When gaseous Nb(NtBu)(OH)3⁻ (doublet, anion of: (tert-butylimido)trihydroxoniobium) is calculated with ωB97X-D3(BJ), the widest O–Nb–O angle is 119 °.